Computed values

LDA+SOC predicts that Al4SbAs3 [P-43m] has a bulk modulus of 69 GPa. MACE-MPA-0+D3(BJ) (machine-learned potential) gives Al₄TeSe₂S [No. 156] (lattice parameters set to Ga₄TeSe₂S values) a bulk modulus of 25 GPa.